Simulation summary

At the r²SCAN+U level, LiAc3Mn2O9 [P-3m1] shows a number of electrons in occupied 3d states per Mn atom of 4.8, a barycentre of the filled part of the Mn 3d band referenced to the valence band edge E<sub>v</sub> of -3.57 eV, a number of electrons in occupied 6d states per Ac atom of 1.0, a barycentre of the filled part of the Ac 6d band referenced to the valence band edge E<sub>v</sub> of -2.46 eV, a number of electrons in occupied 5f states per Ac atom of 0.4 and a barycentre of the filled part of the Ac 5f band referenced to the valence band edge E<sub>v</sub> of -2.06 eV.